Q: What does rev-vdW-DF2 give for the reaction Ti(N(CH3)2)2Cl2* → Ti(N(CH3)2)2Cl* + Cl* on Al-terminated Al3Ti(110) precovered with 8.6 C per nm² (in-plane cell area 1.4 nm²) (remark: this method missed its lab check on clean surfaces' barriers; the surface itself rearranges; the layer rearranges into a lower form than its reference; it may split as it lands; the layer has a lower arrangement that the search missed; the barrier may be too high, as the path starts above the reactants' lowest state; counts from the reactant's rearranged layer; may include a further rebuilding of the surface; the barrier may be too low, as DFT didn't follow the whole path)?
A: The barrier height from the adsorbed reactant to the transition state is 0.54 eV.

Task: estimate the r2SCAN+rVV10//rev-vdW-DF2 result for Ir(CH2CHCH2)(CO)3* → Ir(CH2CHCH)(CO)3* + H* on Ir(100) (remark: this method puts whole depositions too far uphill).
Answer: energy change of the surface reaction, each species adsorbed on its own -0.56 eV

Q: What does r2SCAN on HSE06 geometries give for a pair made of Sn at a substitutional site and Au at a substitutional site in elemental silicon (charge 0, spin 1/2, about Cs symmetry, nucleus: Si with 4 Si at 2.35 to 2.37 Å, 2.36 Å from the atom with the most spin, mean of 2 alike)?
A: The spin density integrated over the atom's Voronoi cell is 0.035 electrons.

Task: estimate the r2SCAN+rVV10 result for the reaction H2 → H* + H* (dissociative adsorption) on bare Cu(100) (1.01 nm² cell) (remark: not checked against measurements).
Answer: adsorption energy before reaction (negative if bound) -0.08 eV and energy of the product relative to the separated reactants -0.64 eV